Calculated properties

At the rev-vdW-DF2 level, NH3 on Se's site in free-standing monolayer 2H-WSe2 shows a thermodynamically stable charge state with the Fermi level at mid-gap of 0.00 e.